DFT results

stepped Cl-covered Si(001)-(2×1) with SB steps of the rebonded type, reaction Si2H6(g) + Cl* → SiH3* + SiH3Cl(g) (exchange with a surface group; the two bonds swap partners) at a surface Si atom that is rebonded to a step, surface supercell of 4.73 nm² by RPBE//r2SCAN+rVV10 (remark: not checked against measurements; other bonds change too; the product isn't quite the equation's) → reverse activation energy from the adsorbed products 0.51 eV